First-principles data

adsorbed Si<sub>2</sub>Cl<sub>6</sub> on amorphous InGaZnO<sub>4</sub> at an OH coverage of 6.9 groups per nm², coverage 0.86 per nm², reacted: split into Si2Cl5 (on O) and Cl (on Ga), 1 Si-Cl bond opened | RPBE-D3//r²SCAN+rVV10 (remark: not checked against measurements; one small patch, and a learned potential made the glass; the surface is metastable, as it has a lower form; other products may be lower) | reactive adsorption energy relative to the gas-phase molecule (negative = exothermic): -2.20 eV